DFT results

Task: estimate the rev-vdW-DF2 result for H adsorbed on Pd(111) (1.7 H atoms/nm², most stable site).
Answer: frozen-host frequency of the lowest-lying of the three vibrational modes of the hydrogen atom 839 cm-1, ν_mid(H) (middle of 3 modes, fixed host) 847 cm-1 and highest of the three vibrational frequencies of H (host atoms fixed) 971 cm-1

Task: estimate the r2SCAN result for the recoil ejection of O from the surface of SiO₂(101) (α-cristobalite) with a surface F density of 4.9 nm⁻² (kick 25° from the outward normal at a random open azimuth to the O atom, which has 2 O-Si bonds to the surface and lies 1.42 Å below the highest atom, 1.63 nm² cell at 0 K).
Answer: mean length of its O-Si bonds to the surface (before the kick) 1.61 Å, initial Bader charge of the O recoil atom -1.61 e and mean Bader charge on the bonded Si neighbors before the kick 3.24 e

Q: What does HISS give for a vacancy of C in 4H-SiC [P63mc] (on the quasi-cubic site of C, net spin 1 μB at charge -1 and 0 μB at charge -2) (remark: one charge is never the lowest (negative U); this level is far from its measurements; such values missed their lab check)?
A: The emission linewidth at 0 K for hole capture by the -2 charge state is 0.37 eV.

Q: What does r2SCAN-D4//ωB97X-D3(BJ) give for gaseous RhCp(NCMe) (name: (acetonitrile)(cyclopentadienyl)rhodium) (remark: not checked against measurements)?
A: The IP_vert is 5.91 eV, the first adiabatic ionization energy is 5.65 eV, the adiabatic electron affinity (AEA) is 0.73 eV and the vertical electron detachment energy of the anion is 1.33 eV.

Task: estimate the harmonic transition-state theory on rev-vdW-DF2 result for AlHI₂_ad → AlI₂_ad + H_ad on Al-terminated γ-TiAl (110) (remark: this method missed its lab check on barriers).
Answer: log₁₀ of the forward rate constant k_f (s⁻¹) at 200 °C 12.0, log₁₀ of the forward rate constant k_f (s⁻¹) at 300 °C 12.2, log₁₀ of the forward rate constant k_f (s⁻¹) at 400 °C 12.3, log10(k_rev/s⁻¹) at 300 °C, per site at unit coverages 7.8 and log10 of the reaction probability per incident gas molecule at 300 °C 0.0

Q: What does LAK + defect scattering theory give for B_Si in cubic NiSi₂ [Fm3̄m, #225] (remark: not checked against measurements; the real crystal may never be dilute in its defects)?
A: The dilute-limit defect resistivity per at.% is 1.09 μΩ cm per at.%.

Q: What does r2SCAN give for an O atom (bonded to 4 In; 2.79 Å from the defect) at interstitial H (charge +1; as a hydroxyl; nearest metals In at 2.5 Å, In at 2.6 Å, In at 2.7 Å, In at 2.7 Å and In at 2.7 Å) in In₂O₃ (amorphous) (remark: not checked against measurements; a learned potential made the glass; without the cell's charged background, about 0.2 eV higher per unit of positive charge; with the core hole its sign may differ)?
A: The initial-state oxygen 1s core-electron binding energy minus its mean value in the film without defects is 0.07 eV and the ΔE_B(O 1s, initial state) with respect to the same site in the defect-free cell is 0.08 eV.

Q: What does PBEsol ΔSCF on r2SCAN+rVV10 geometries give for a surface Mo atom (bonded to 10 Mo, and to F of the adsorbate; level with the adsorbate-free surface's top heavy atom; one of 7 alike) beside reacted SF6 (split into S (on Mo) and 6 × F (on Mo)) on clean Mo(110) (coverage 0.89 per nm²) (remark: its lab check passed, but had no case like this; other products may be lower)?
A: The Mo 3d5/2 core-level binding energy (CLBE, Fermi-level reference, aligned to one measured peak) is 227.85 eV and the Mo 3d5/2 binding energy shift relative to the substrate peak is -0.04 eV.

Task: estimate the LAK on r2SCAN geometries result for an In atom (bonded to 5 O; 3.55 Å from the defect) at an O vacancy holding one H (charge -1; as H on metal; the missing O was bonded to 3 In and 1 Zn; nearest metals Ga at 1.6 Å, In at 1.7 Å, In at 2.4 Å, Zn at 3.0 Å and In at 3.6 Å) in amorphous multicomponent oxide with In, Ga and Zn cations in a mole ratio of 2:1:1 (remark: such values missed their lab check, which had only other elements; a learned potential made the glass; metals trap two of the electrons, and in HSE06 such forms are almost never as stable as charge +1).
Answer: ¹¹⁵In NQCC (C_Q) -131 MHz

Q: What does r2SCAN+rVV10 on rev-vdW-DF2 geometries give for an ordered monolayer of the phosphonic acid C4H11O3P (R-PO(OH)2 → RPO3H* + ½ H2, R = butyl) on clean TiN(100) surface (3.2 molecules per nm², 2 per cell) (remark: this kind of calculation missed its lab check; such changes were mostly too negative)?
A: The WF shift vs. uncoated substrate is 0.49 eV.

Task: estimate the rev-vdW-DF2 result for the Ir(CH₂CHCH₂)(CO)₃* + O* → Ir(CH₂CHCH₂)(CO)₂* + CO₂* step on the (111) surface of Ir (remark: this method missed its lab check; a bond is so stretched that an adsorbate may be little more than its pieces; a ligand is bound by another atom than usual; a lower path, on which other bonds change too, may exist; only an estimate, as no saddle converged; further bonds break past the saddle).
Answer: activation energy E_a (reference: reactants adsorbed separately) 1.10 eV

Task: estimate the LAK on r2SCAN geometries result for an O atom (bonded to 1 In and 3 Ga; 3.26 Å from the defect) at interstitial H (charge -1; as a hydroxyl; nearest metals Ga at 2.5 Å, Ga at 2.6 Å, Ga at 2.6 Å, In at 2.9 Å and In at 2.9 Å) in amorphous multicomponent oxide with In, Ga and Zn cations in a mole ratio of 2:3:1 (remark: such values missed their lab check; a learned potential made the glass; it may ionize in a larger cell; metals trap two of the electrons, and in HSE06 such forms are almost never as stable as charge +1).
Answer: oxygen-17 quadrupolar coupling C_Q 2.56 MHz

Q: What does CCSD(T)//ωB97X-D3(BJ) give for the gas-phase dissociative electron attachment e⁻ + ClCO → CO + Cl⁻ (remark: not checked against measurements)?
A: The 0 K thermochemical threshold energy is -3.31 eV.

Task: estimate the transition-state theory on optB88-vdW//r2SCAN+rVV10 result for the reaction RuCpEt(CO)2 → Ru(C5H5)Et(CO)* + CO* (RuCpEt(CO)2 = dicarbonyl(cyclopentadienyl)(ethyl)ruthenium) at a full inhibitor layer of bis(dimethylamino)dimethylsilane (bound by SiMe2(NMe2)2 → SiC6H17N2* + ½ H2; 1.9 per nm²) on clean Ru(0001) (1.57 nm² cell, gas at 10 Pa) (remark: not checked against measurements; an unconfirmed saddle; the inhibitors move aside, over an unknown barrier; the product can fall back, so it assumes a further step that takes 1 s; with estimated vibrations).
Answer: log10 of the net rate per site in s⁻¹ at 150 °C, ignoring competing reactions -11.3, log10 of the net rate per site in s⁻¹ at 250 °C, ignoring competing reactions -9.7 and log10 of the net rate per site in s⁻¹ at 350 °C, ignoring competing reactions -9.4

Q: What does PBEsol give for the clean α-Al₂O₃(0001) surface with an adsorbed Ti_5 cluster (lowest form found, unreacted with the surface) (remark: the same calculation in r2SCAN+rVV10 missed its lab check; a much lower form may have been missed)?
A: The E_b/n relative to isolated adatoms (positive = attractive) is 0.98 eV, the adatom detachment energy (one atom, final state an isolated adatom) is 0.93 eV, the E_form per atom (vs. bulk metal) is 1.23 eV, the cohesive energy per atom of the adsorbed cluster, including its bonding to the surface, vs. free atoms (positive = bound) is 4.59 eV and the E_frag (3 + 2 atoms, fragments adsorbed) is 1.06 eV.

Q: What does RPBE give for La2O3 [P-3m1] (A-type structure, in tension along [10-10], other stresses relaxed) (remark: the same calculation in r2SCAN missed its lab check)?
A: The ideal tensile strength (first maximum of the true stress) is 9.00 GPa.